Formula  Case  Functional  Remark  ⁶⁷Zn NMR quadrupolar coupling parameter C_Q [MHz]  Quadrupolar asymmetry parameter ηQ
amorphous In-Ga-Zn-O (In:Ga:Zn = 2:3:1)  Zn atom (neighbours O at 1.93, 1.98 and 2.04 Å; H at 1.70 Å; nearest metal In at 2.88 Å; 1.7 Å from the defect) at an O vacancy holding one H (charge -1; as H on metal; the missing O was bonded to 2 In, 1 Ga and 1 Zn; nearest metals In at 1.7 Å, Zn at 2.2 Å, Ga at 2.3 Å, In at 3.1 Å and Ga at 3.4 Å)  r²SCAN  such values missed their lab check; a learned potential made the glass; it may ionize in a larger cell; metals trap two of the electrons, and in HSE06 such forms are almost never as stable as charge +1  -17.7  0.82